r²SCAN+rVV10 predicts that the etch step (*Si)3Si(OH) + HCl(g) → (*Si)2SiCl(OH) + *SiH (HCl breaking the Si-Si back bond) on fully OH-capped Si(111) (1:1 ratio of OH to top-layer Si) (cell area 1.15 nm²) (remark: the saddle covers only a later part of the step) has a zero-point correction to the activation barrier (from the adsorbed state) of -0.09 eV and a zero-point correction to the transition-state energy (relative to the separated reactants) of -0.06 eV.
r²SCAN+rVV10 gives the reaction O-SiHMe(OEt)* + H2O → O-SiHMe(OH)* + EtOH (co-reactant's ligand exchange; following O-H* + SiHMe(OEt)2 → O-SiHMe(OEt)* + EtOH; the grafted Si is bonded to one O of the surface) on SiO2(101) (α-cristobalite, 4.9 single silanols/nm²) (cell area 1.63 nm²) a zero-point correction to the activation barrier (from the adsorbed state) of -0.08 eV, a zero-point correction to the transition-state energy (relative to the separated reactants) of 0.04 eV, a zero-point correction to the adsorption energy before reaction of 0.12 eV and a zero-point correction to the reaction energy (from the separated reactants to the separated products) of 0.10 eV.
r²SCAN+rVV10 gives the etch step (*Ge)2GeBr2 + HBr(g) → (*Ge)GeBr3 + *GeH (HBr breaking the Ge-Ge back bond; once the site has reacted with 1 HBr) on (111) surface of germanium with every outermost atom terminated by a single hydrogen atom (cell area 1.25 nm²) a zero-point correction to the activation barrier (from the adsorbed state) of -0.08 eV, a zero-point correction to the transition-state energy (relative to the separated reactants) of -0.05 eV, a zero-point correction to the adsorption energy before reaction of 0.03 eV and a zero-point correction to the reaction energy (from the separated reactants to the product) of 0.05 eV.
r²SCAN+rVV10 predicts that the etch step Br2(g) → Br (on 1 N and 1 Si) + Br (on 1 Si) (Br2 breaking its Br-Br bond) on bare β-Si3N4(0001) (1.50 nm² cell) (remark: the surface is metastable, as it has a lower form) has a zero-point correction to the activation barrier (from the adsorbed state) of -0.01 eV, a zero-point correction to the transition-state energy (relative to the separated reactants) of 0.02 eV, a zero-point correction to the adsorption energy before reaction of 0.03 eV and a zero-point correction to the reaction energy (from the separated reactants to the product) of 0.03 eV.
r²SCAN+rVV10 predicts that the reaction SiH3* → SiH2* + H* (decomposition of an adsorbed fragment; the group's H moves to a surface Al atom that is three or more bonds from its site, and its Si atom bonds to a surface N atom that is two bonds from its site) at two bonded surface atoms (Al-H and N-SiH3) on (10-10)-oriented AlN surface, otherwise free of adsorbates (cell area 1.23 nm²) has a zero-point correction to the activation barrier of -0.07 eV and a zero-point correction to the reaction energy of -0.06 eV.